Computed values

With r2SCAN meta-GGA, we obtain for Co2CuPtIr2Si6 [Pm] a mean distance from the Ir site to its 8 nearest neighbours of 2.527 Å.
Calculations on Pt3Ni3GeSi2 [I-4m2] (P = 2 GPa) with GGA-PBEsol yield a density of states within about 0.2 eV of the Fermi level of 0.322 states/eV per atom.